DFT results

Crystal, Symmetry, System, Method, Cell volume per atom [Å^3/atom]
magnesium mercury zinc selenide (MgHgZnSe3), P3m1, -, SCAN, 25.9
potassium indium oxide (KInO2), P63/mmc, (11-20) in-plane biaxial strain of -1%, r2SCAN+D4, 14.2